DFT results

a mean-field microkinetic model on RPBE//rev-vdW-DF2 (worse than guessing on published processes) gives thermal ALD of RhSi on silicon-terminated RhSi(011) (MnP structure type, b < a < c) with bis(ethylene)(cyclopentadienyl)rhodium as the precursor followed by SiH3CH3 as the co-reactant (doses: 10 Pa for 2 s then 100 Pa for 10 s, with 5 s purges) (remark: this model missed its lab check; the model has no sink for the precursor's carbon, so any that stays limits growth; no growth of RhSi, with solid C favoured; that may be false, as this functional puts deposition too far uphill) a net Rh gain per ALD cycle at a substrate temperature of 200 °C of 0.00 atoms/nm² and a net Si gain per ALD cycle at a substrate temperature of 200 °C of 0.00 atoms/nm².